Q: What does ωB97M-V//ωB97X-D3(BJ) give for the entrance-channel complex of the gas-phase MoOCl4 + c-(OSiH2OSiH2OSiH2) → MoO(OSiH2OSiH2OSiH2Cl)Cl3 reaction (singlet; second reactant: a molecular model of a siloxane ring of three Si; surface modeled: silica) (remark: not checked against measurements)?
A: The relative enthalpy at 298 K (vs. separated reactants) is -40.5 kJ/mol.

Q: What does DD-PBE0 on r²SCAN geometries give for an interstitial Ru atom in a-SiO2 with an OH:Si ratio of 1:6 (averaged over the lowest-energy site in each cell) (remark: not checked against measurements; the glass is a bond-switching model; this method may prefer other sites)?
A: The E(+1/+2) - E_VBM is 4.91 eV and the E(0/+1) - E_VBM is 6.26 eV.

Q: What does HSE06 give for wurtzite-type ZnO with beryllium substituted on 33.3% of the cation sites (fully relaxed, single Zn32Be16O48 SQS) (remark: this method missed its lab check)?
A: The computed band-gap energy (counting any defect levels) is 3.65 eV.

Task: estimate the r²SCAN result for Be at the B position in c-boron phosphide (defect charge of -1).
Answer: interatomic separation r(Be-P) for the 4 P atoms closest to Be 2.04 angstrom and Be–P bond-stretching stiffness for each of the 4 P atoms closest to Be 9.2 eV/Å²

Q: What does RPBE give for the coincidence interface of Mo(110) with N-terminated wurtzite AlN(000-1) (matched at 6:5 surface cells, rotated by 19.5°, AlN strained by 1.4% and -0.6%) (remark: not checked against measurements; an idealized interface)?
A: The work of separation for cleavage within the Mo, with its interfacial layer left attached is 4.81 J/m^2.

Task: estimate the scalar-relativistic r²SCAN result for an isolated pair of neutral P and Ca atoms (lowest electronic state found, spin-unrestricted).
Answer: 2M_S at R = 1.6 Å 1, 2M_S at R = 1.8 Å 1, 2M_S at R = 2 Å 1 and 2M_S at R = 2.2 Å 1

Task: estimate the B2GP-PLYP-D3(BJ)//ωB97X-D3(BJ) result for the gas-phase dissociative ionization e⁻ + Ga(acac) → Ga⁺ + acac + 2 e⁻ (acac: acetylacetonato) (remark: not checked against measurements).
Answer: thermochemical threshold E_th(0 K) 10.43 eV

Q: What does r²SCAN give for the 12 O atoms (those within 4 Å of the defect) at interstitial H (charge -1; as H on metal; nearest metals In at 1.9 Å, In at 2.0 Å, Ga at 3.0 Å, In at 3.1 Å and In at 3.4 Å) in amorphous indium gallium oxide with an atomic In:Ga ratio of 3:1 (remark: not checked against measurements; a learned potential made the glass; usually not the lowest form at this charge; includes a lasting rearrangement of the glass; without the cell's charged background, about 0.2 eV higher per unit of positive charge)?
A: The initial-state contribution to the mean oxygen 1s binding-energy shift from the same atoms in the absence of the defect is 0.07 eV.

Q: What does HSE06 give for Ir at the Zr position in m-zirconium oxide?
A: The nearest-neighbor Ir-O distance (charge state +3) is 1.84 angstrom, the magnitude of the Ir displacement from its lattice site for defect charge +3 is 0.05 angstrom, the nearest-neighbor Ir-O distance (charge state +2) is 1.86 angstrom, the magnitude of the Ir displacement from its lattice site for defect charge +2 is 0.30 angstrom, the nearest-neighbor Ir-O distance (charge state +1) is 1.91 angstrom and the magnitude of the Ir displacement from its lattice site for defect charge +1 is 0.25 angstrom.

Q: What does PBE0-D3(BJ) give for the gas-phase reaction PH2Me → PH + CH4?
A: The absolute value of the TS imaginary frequency is 607 cm-1, the length of the P-H bond being cleaved at the first-order saddle point is 1.716 angstrom, the length of the P-C bond being cleaved at the first-order saddle point is 2.473 angstrom and the length of the incipient C-H bond at the first-order saddle point is 1.174 angstrom.

Q: What does LC-ωPBE-D3(BJ)/SMD//B3LYP-D4 with no outer waters give for the aqueous conversion of [Al(C4H5O6)(H2O)4]²⁺ (octahedral, singlet, ligand bound by 1 alcohol OH and 1 carboxyl O, protonated at alcohol O, carboxyl O and coordinated alcohol O) to [Al(C4H5O6)(H2O)5]²⁺ (octahedral, singlet, ligand bound by 1 carboxyl O, protonated at alcohol O ×2 and carboxyl O) (balanced by liquid water; ligand, in any protonation state: L-tartrate) (remark: not checked against measurements)?
A: The Gibbs energy change under standard-state conditions at 25 °C is 1.9 kJ/mol.

Q: What does LDA on r²SCAN+rVV10 geometries give for a short-circuited Al(001)/KNbO3(001)/Al(001) capacitor with a tetragonal P4mm film (17 cation planes thick, ending in NbO2, fcc Al strained to fit the film, abrupt single-domain model) (remark: the same calculation in HSE06 missed its lab check; sensitive to the k-mesh; carriers spilled into the film in r2SCAN+rVV10, so barriers and fields reflect a pinned band edge, not the interface)?
A: The electron Schottky barrier height with polarization pointing away from the interface is -0.39 eV, the n-type Schottky barrier with polarisation pointing towards the interface is -0.36 eV, the p-type SBH (polarization away from the interface) is 1.91 eV and the depth of the valence-band maximum below the electrode Fermi level (P toward the interface) is 1.88 eV.

Q: What does LAK on r²SCAN geometries give for indium-doped 4H-SiC (P6_3mc) containing 3.0×10²¹ cm⁻³ of substitutional In_Si (6.25% of that sublattice) (periodic supercell, dopant charge state q = 0, h site next to 4 C, undoped r2SCAN cell parameters, site point group 3m, SOC not included) (remark: not checked against measurements; another form is close in energy, and other methods may prefer it; its carriers are neither clearly free nor bound; the valence band edge is ill-defined)?
A: The computed average energy above E_v of the dopant-induced gap band in the majority-spin channel is 0.07 eV, the computed lower edge of the majority-spin in-gap impurity band relative to the VBM is -0.45 eV, the computed top of the majority-spin in-gap impurity band relative to the VBM is 0.44 eV, the occupancy of the majority-spin in-gap impurity band is 83 %, the proportion of the impurity-induced majority-spin gap states residing on indium is 19 % and the degree of localisation of the majority-spin in-gap impurity band on the atoms neighbouring In is 50 %.

Task: estimate the scalar-relativistic PBE0 result for an isolated pair of neutral Mg and Cd atoms (lowest electronic state found, head-on collision, by centre-of-mass energy) (remark: not checked against measurements).
Answer: minimum interatomic separation R_min in a collision at 1000 eV 0.517 angstrom and minimum interatomic separation R_min in a collision at 3000 eV 0.3469 angstrom

Task: estimate the LAK on r²SCAN geometries result for an O atom (bonded to 3 Ga and 1 Zn; 3.14 Å from the defect) at an O vacancy holding one H (charge +1; as H on metal; the missing O was bonded to 1 In and 3 Zn; nearest metals Zn at 1.9 Å, Zn at 1.9 Å, Zn at 2.3 Å, In at 2.4 Å and Ga at 3.6 Å) in a-InGaZnO4 obtained at a quenching rate of 270 K ps⁻¹ (remark: such values missed their lab check; a learned potential made the glass).
Answer: ¹⁷O quadrupolar coupling constant C_Q -2.88 MHz

Q: What does harmonic transition-state theory on rev-vdW-DF2 give for the reaction Ru(dmbd)(CO)3* + O* → Ru(CH3C(CH)C(CH2)CH3)(CO)3* + OH* on Ru(0001) (dmbd: 2,3-dimethylbutadiene) (remark: this method missed its lab check on barriers; a ligand is bound by another atom than usual)?
A: The log10(k_f/s⁻¹) at 200 °C, per site at unit coverages is -5.6, the log10(k_f/s⁻¹) at 300 °C, per site at unit coverages is -2.2 and the log10(k_f/s⁻¹) at 400 °C, per site at unit coverages is 0.2.

Task: estimate the PBEsol on rescaled r²SCAN geometries result for a freestanding 0.62 nm thick membrane with (111) surface orientation, made of cubic nickel disilicide (NiSi2) [Fm-3m, #225] (6 atomic planes, both sides ending in Si 0.78 Å above the adjacent Ni plane as cut, ordered N overlayer adsorbed on the upper side at 8 atoms nm⁻², current in the [1-21] direction at 300 K) (remark: not checked against measurements; for the clean film: a slightly lower magnetic state may exist).
Answer: G_bal/G_bal,clean along the same crystal direction 0.840

Task: estimate the LAK on r²SCAN geometries result for an O atom (bonded to 3 Ga; 2.50 Å from the defect) at an O vacancy holding two H (charge 0; as two H on metals; the missing O was bonded to 3 Ga; nearest metals Ga at 1.6 Å, Ga at 2.0 Å, Ga at 2.1 Å, Ga at 3.5 Å and Ga at 3.5 Å) in amorphous Ga-Zn oxide (Ga:Zn = 5:1) (remark: such values missed their lab check; a learned potential made the glass).
Answer: ¹⁷O quadrupolar coupling constant C_Q 5.13 MHz

Q: What does r²SCAN+rVV10 give for MoF6 adsorbed on a full inhibitor layer of acetic acid (bound by AcOH + NH2* → C2H3O2* + NH3; 4.3 per nm²), less one molecule per cell, on amorphous Si3N4 with 4.3 NH2 and 4.3 NH per 100 Å² of surface (lateral cell area: 1.16 nm²) (remark: one patch of a glass that a learned potential made; the slab has a lower form)?
A: The shortest fluorine–hydrogen distance, from the molecule to the surface is 2.20 angstrom, the shortest molybdenum–nitrogen distance, from the molecule to the surface is 2.26 angstrom, the height of the precursor Mo atom above the topmost heavy atom of the undisturbed layer is -0.9 angstrom and the total Bader charge of the adsorbed molecule is -0.37 e.

Task: estimate the CCSD(T)//ωB97X-D3(BJ) result for the gas-phase dissociative electron attachment e⁻ + RuH(CO) → RuH⁻ + CO (remark: not checked against measurements).
Answer: thermochemical threshold E_th(0 K) 1.43 eV

Task: estimate the HSE06 result for titanium-doped ZrO2 in the polar Pca2_1 phase, Ti on 9.38% of cation sites (0 GPa, Zr29Ti3O64 quasirandom supercell, single configuration, single domain, 1-axis on the long axis, 3-axis on the polarization vector as defined from cubic fluorite) (remark: not checked against measurements).
Answer: d33 -1.9 pm/V, d31 -10.3 pm/V, d32 -2.2 pm/V, d15 -9.9 pm/V, d24 8.6 pm/V and d33,f (clamped film, along c) -4.51 pm/V

Q: What does r²SCAN+rVV10 give for a slab model of the monoclinic HfO2 (111) surface (P21/c, free-standing, 5 cation layers) (nothing adsorbed on either face) (remark: not checked against measurements)?
A: The interlayer separation Δz between cation planes 1 and 2 (plane 1 at the surface, two-face average) is 2.803 angstrom and the interlayer separation Δz between cation planes 2 and 3 (plane 1 at the surface, two-face average) is 2.815 angstrom.

Q: What does LC-ωPBE-D3(BJ)/SMD//B3LYP-D4 with no outer waters give for the aqueous equilibrium [Au(H2O)4]³⁺ + C2O4²⁻ ⇌ [Au(C2O4)(H2O)2]⁺ + 2 H2O (ligand, in any protonation state: oxalate) (remark: the same calculation in ωB97M-V/SMD missed its lab check; the method's mean absolute error on like measurements is 8.8 log units)?
A: The log10 of the complex formation constant at 25 °C is 40.1.

Q: What does PBEsol give for randomly distributed substitutional Sc on Al sites in cubic scandium trialuminide (Al3Sc) [Pm-3m, #221] (8% of Al sites, equivalent to 5.8 per 100 total lattice sites)?
A: The typical d_NN(Sc–Sc) is 3.00 angstrom, the typical interatomic distance from scandium to the closest aluminum atom is 2.86 angstrom and the typical d_NN(Al–Al) is 2.88 angstrom.